Computed values

crystal & space group & method & result \\
\hline
MgPuBr4 & P2/m & r2SCAN+rVV10 & χ (monolayer) 3.54 eV; M_tot (monolayer) 6 μB per formula unit; layer thickness between outermost atomic planes 3.34 angstrom; interlayer distance in the bulk crystal 6.29 angstrom; minimum interlayer atom–atom distance 3.75 angstrom \\
Zn(NO3)2·2H2O & P21/c & r2SCAN+rVV10 & χ (monolayer) 3.69 eV; layer thickness between outermost atomic planes 4.92 angstrom; interlayer distance in the bulk crystal 5.58 angstrom; minimum interlayer atom–atom distance 1.85 angstrom \\
CaSb2Te4 & R-3m, #166 & r2SCAN+rVV10 & χ (monolayer) 4.09 eV; layer thickness between outermost atomic planes 11.11 angstrom; layer strain upon isolation from the bulk -0.4 %; interlayer distance in the bulk crystal 14.12 angstrom; minimum interlayer atom–atom distance 3.93 angstrom \\